DFT results

## GaInZn2MgO6 in #6, +1% isotropic strain within the (001) plane
r2SCAN meta-GGA results
unit-cell edge length a: 5.796 Å
length of lattice vector b: 3.339 Å
unit-cell edge length c: 13.80 Å
mass density: 5.468 g/cm³
avg. NN distance rNN: 1.972 Å
shortest center-to-vertex distance in the In coordination polyhedron: 2.012 Å

## UCuP2 in I4/mmm
HSE06 hybrid DFT results
N(E) within ~0.2 eV of EF: 0.275 states/eV per atom
electron spin polarization in an energy window around EF: 38.49 %
maximum site-projected spin moment: 1.878 Bohr magnetons

## Co-Pd-Pt compound Co4PdPt3 in #187, using the Co4Ni3Pd cell parameters
PBEsol+SOC results
magnetic moment: 1.01 μB per atom

## ZrPbSi2O7 in #5
evGW0@PBEsol results
computed energy gap: 5.48 eV

## Ni-Au-Sn compound NiAuSn6 in #148
rSCAN results
N(E) within ~0.2 eV of EF: 0.403 states/eV per atom

## TiAu3 in Pmmn
r²SCAN+rVV10 results
N(E) within ~0.2 eV of EF: 0.636 states/eV per atom

## V3Si5C8 in #156
PET-OMat-S (machine-learned potential) results
lowest zone-center optical phonon frequency (negative if imaginary): 60.72 cm^-1

## ordered In0.5Ga0.5Bi in #122
r2SCAN meta-GGA results
mean atomic volume: 35.2 A^3/atom

## LaSc3O6 in Imm2, -0.5% biaxial strain in the (010) plane
mBJ results
directionally averaged hole effective mass (harmonic mean): 1.367 m₀

## As2SSe2 in R-3m, at 2 GPa
DFT-LDA results
mean atomic volume: 20.1 A^3/atom

## Fe-Ni-Zn compound FeNi9Zn2 in #123, P = 7.5 GPa
r2SCAN meta-GGA results
relative volume change: -3.468 %

## Ga3B5N5P3 in #156, using the Al3B5N5P3 cell parameters
r²SCAN+D3(BJ) results
N(E) within ~0.4 eV of EF: 0.261 states/eV per atom